Computed values

Hf4MoC3N2 [R-3m] by MS-PBEl -> electronic DOS in a window of about ±0.4 eV centered on the Fermi energy 0.242 states/eV per atom
SrMgZn [P-6m2], aluminum at the zinc position (Al_Zn), 1 in 12 by r2SCAN+D3(BJ) -> electronic DOS in a window of about ±0.4 eV centered on the Fermi energy 0.706 states/eV per atom
Sr6IrPt [P-31c], neutral Sr-on-Pt antisite, 32-atom cell by SCAN+rVV10 -> electronic DOS in a window of about ±0.4 eV centered on the Fermi energy 0.654 states/eV per atom
Ti3Ta2Nb2Ru7 [Pm], neutral missing tantalum atom (v_Ta) (site 1 of 2), 28-atom cell by r2SCAN meta-GGA -> electronic DOS in a window of about ±0.4 eV centered on the Fermi energy 0.594 states/eV per atom
Y2TaPd9 [P4/mmm] by HSE06 hybrid DFT -> electronic DOS in a window of about ±0.4 eV centered on the Fermi energy 0.123 states/eV per atom
YAu3 [Pmmn] by AM05 -> electronic DOS in a window of about ±0.4 eV centered on the Fermi energy 0.366 states/eV per atom
MgZr2Ti [P4/mmm] by HSE06 hybrid DFT -> electronic DOS in a window of about ±0.4 eV centered on the Fermi energy 0.653 states/eV per atom
TaNbW2S8 [P-6m2], nitrogen at the sulfur position (N_S) (site 2 of 4), 1 in 24 by GFN1-xTB (tight binding) -> electronic DOS in a window of about ±0.4 eV centered on the Fermi energy 0.564 states/eV per atom